| Formula | Space group | Functional | Result |
|---|---|---|---|
| As$_2$GaSc$_6$Se$_3$ | C2/m, no. 12 | DFT-r2SCAN | mean Bader charge (Sc) 1.62 e; mean Bader charge (Ga) -1.81 e; mean Bader charge (As) -1.79 e; mean Bader charge (Se) -1.44 e |
| BaCaCu2Si2 | P-3m1 | DFT-r2SCAN | mean Bader charge (Ba) 1.22 e; mean Bader charge (Ca) 1.42 e; mean Bader charge (Cu) -0.55 e; mean Bader charge (Si) -0.77 e |
| AlWO4 | P21/c | r2SCAN+U | mean Bader charge (Al) 2.59 e; mean Bader charge (W) 2.93 e; mean Bader charge (O) -1.38 e |
| Sc3CBi | Cmmm | DFT-r2SCAN | mean Bader charge (Sc) 1.41 e; mean Bader charge (C) -2.41 e; mean Bader charge (Bi) -1.81 e |
| distrontium silicate | P2$_1$/m, no. 11 | DFT-r2SCAN | mean Bader charge (Sr) 1.63 e; mean Bader charge (Si) 3.28 e; mean Bader charge (O) -1.63 e |
| MgPd$_4$Pt$_4$ | I4/mmm, no. 139 | DFT-r2SCAN | mean Bader charge (Mg) 1.64 e; mean Bader charge (Pd) -0.13 e; mean Bader charge (Pt) -0.28 e |
| C$_{16}$H$_{12}$AgClN$_2$O$_4$S | P$\bar{1}$, no. 2 | r2SCAN+rVV10 | mean Bader charge (Cl) 3.26 e |
| C$_{16}$H$_{13}$BrO | P$\bar{1}$, no. 2 | r2SCAN+rVV10 | mean Bader charge (C) 0.03 e; mean Bader charge (H) 0.06 e; mean Bader charge (O) -1.19 e; mean Bader charge (Br) -0.11 e |
| Cu$_2$F$_8$Ge | C2/m, no. 12 | r2SCAN+U+rVV10 | mean Bader charge (Cu) 1.46 e; mean Bader charge (Ge) 2.82 e; mean Bader charge (F) -0.72 e |
| EuF$_6$Rb$_2$ | P$\bar{3}$m1, no. 164 | DFT-r2SCAN | mean Bader charge (Rb) 0.92 e; mean Bader charge (Eu) 2.42 e; mean Bader charge (F) -0.71 e |
| Ag$_3$CaZn | I4mm, no. 107 | DFT-r2SCAN | mean Bader charge (Ca) 1.44 e; mean Bader charge (Ag) -0.43 e; mean Bader charge (Zn) -0.14 e |
| La$_2$RhSi | Amm2, no. 38 | DFT-r2SCAN | mean Bader charge (La) 1.28 e; mean Bader charge (Rh) -1.46 e; mean Bader charge (Si) -1.11 e |